Relaxed structures from a DFT study of RuCp2 adsorbed on bare cubic TaN(100), distorted

They can include metastable forms and reference structures, such as a clean host or a free molecule. Learned potentials proposed many of the starting structures, and made any amorphous part.

A slab (C10H10N48RuTa48), relaxed in r2SCAN+rVV10 with the first 32 atoms held:
117
Lattice="12.4087 0 0 0 12.4087 0 0 0 26" pbc="T T F"
N 0 0 5
N 3.102 0 5
N 6.204 0 5
N 9.306 0 5
Ta 1.551 1.551 5
Ta 4.653 1.551 5
Ta 7.755 1.551 5
Ta 10.858 1.551 5
N 0 3.102 5
N 3.102 3.102 5
N 6.204 3.102 5
N 9.306 3.102 5
Ta 1.551 4.653 5
Ta 4.653 4.653 5
Ta 7.755 4.653 5
Ta 10.858 4.653 5
N 0 6.204 5
N 3.102 6.204 5
N 6.204 6.204 5
N 9.306 6.204 5
Ta 1.551 7.755 5
Ta 4.653 7.755 5
Ta 7.755 7.755 5
Ta 10.858 7.755 5
N 0 9.306 5
N 3.102 9.306 5
N 6.204 9.306 5
N 9.306 9.306 5
Ta 1.551 10.858 5
Ta 4.653 10.858 5
Ta 7.755 10.858 5
Ta 10.858 10.858 5
Ta 9.177 0.018 7.132
N 4.611 1.369 7.103
N 1.57 1.753 7.091
Ta 3.312 3.108 7.141
Ta 9.466 3.084 7.06
N 1.564 4.448 7.114
N 7.763 4.481 7.12
N 4.644 4.833 7.107
Ta 2.908 6.183 7.142
Ta 9.175 6.197 7.133
N 4.621 7.551 7.1
N 10.865 7.577 7.149
N 1.615 7.926 7.103
N 7.784 7.928 7.139
Ta 9.472 9.3 7.111
N 1.612 10.66 7.1
N 7.783 10.691 7.135
N 4.618 11.038 7.109
N 10.867 11.024 7.133
Ta 0.165 0.001 7.191
Ta 2.907 0.002 7.154
Ta 6.298 0.007 7.227
N 10.876 1.39 7.18
N 7.767 1.714 7.161
Ta 6.069 3.083 7.199
N 10.862 4.803 7.169
Ta 0.147 6.192 7.224
Ta 6.32 6.205 7.236
Ta 3.33 9.296 7.153
Ta 6.075 9.3 7.188
Ta 12.332 9.295 7.224
Ta 12.263 3.089 7.307
Ta 1.527 1.489 9.186
Ta 4.794 1.467 9.225
N 9.212 3.108 9.212
Ta 1.503 4.671 9.206
Ta 4.764 4.721 9.207
Ta 7.647 4.775 9.234
Ta 4.744 7.732 9.208
Ta 7.644 7.679 9.228
Ta 1.44 7.788 9.222
Ta 10.985 7.856 9.248
Ta 1.463 10.741 9.215
Ta 11.001 10.718 9.235
Ta 4.783 10.957 9.231
Ta 7.635 10.982 9.239
Ta 7.664 1.454 9.305
N 3.163 3.096 9.34
Ta 10.989 4.518 9.345
N 9.305 6.226 9.343
N 9.325 9.304 9.343
N 9.314 12.38 9.327
Ta 10.901 1.688 9.426
N 3.077 6.217 9.402
N 3.136 9.303 9.373
N 3.087 12.379 9.408
N 6.203 3.11 9.511
N 12.403 12.389 9.471
N 12.361 6.176 9.595
N 6.238 9.32 9.552
N 0.185 3.071 9.655
N 6.142 6.259 9.815
N 0.047 9.284 9.91
N 6.191 12.404 9.95
H 11.468 0.831 11.122
Ru 9.463 3.043 11.266
H 7.184 5.245 11.533
C 10.765 1.373 11.833
C 7.946 4.601 11.97
H 9.727 5.957 12.044
H 9.212 12.126 11.965
C 9.265 5.029 12.344
C 10.014 0.246 12.46
H 6.739 2.814 12.593
C 7.666 3.363 12.641
H 0.097 2.512 12.739
C 11.751 1.751 12.886
C 9.801 4.059 13.223
C 8.816 3.025 13.391
C 10.484 0.039 13.715
H 10.765 4.093 13.701
C 11.566 0.97 13.978
H 8.943 2.136 13.988
H 10.114 11.715 14.42
H 12.131 1.017 14.899
